Computed values

[r²SCAN] In3As2Sb [P3m1]: cell volume per atom = 30.7 Å^3/atom
[GGA-PBE] orthorhombic RuIrCo [Imm2, #44], uniaxial strain ∥ [001]: -1.6%: cell volume per atom = 12.9 Å^3/atom